Computed values

Calculations on LiRh6BP3 (No. 187) with r2SCAN yield a density of 8.46 g/cm³, a cohesive energy of 5.27 eV/atom and a states at Fermi level of 0.37 per eV per atom. Calculations on Ca$_{2}$LuNO$_{2}$ (No. 139) with r2SCAN yield a density of 6.12 g/cm³, an energy above competing phases of 49 meV/atom and a cohesive energy of 5.95 eV/atom. With r2SCAN, we obtain for CaGa$_{3}$Ni$_{2}$ (No. 191) a density of 6.43 g/cm³, an energy above competing phases of 60 meV/atom, a cohesive energy of 3.77 eV/atom and a states at Fermi level of 0.59 per eV per atom. With r2SCAN, we obtain for AuIn$_{2}$Na (No. 63) a density of 8.07 g/cm³, an energy above competing phases of -45 meV/atom, a cohesive energy of 2.71 eV/atom and a states at Fermi level of 0.31 per eV per atom. Calculations on PdPtSe$_{2}$ (No. 47) with r2SCAN yield a density of 8.76 g/cm³, an energy above competing phases of 25 meV/atom and a cohesive energy of 4.08 eV/atom. With r2SCAN, we obtain for Be4IBrF6 (Cm) a density of 2.71 g/cm³ and a cohesive energy of 4.76 eV/atom. Calculations on LaRhP (I41md) with r2SCAN yield a density of 7.35 g/cm³, an energy above competing phases of -21 meV/atom, a cohesive energy of 5.65 eV/atom and a states at Fermi level of 0.53 per eV per atom. With r2SCAN, we obtain for Cs$_{3}$NaTe$_{2}$ (No. 63) a density of 3.71 g/cm³ and a cohesive energy of 2.47 eV/atom.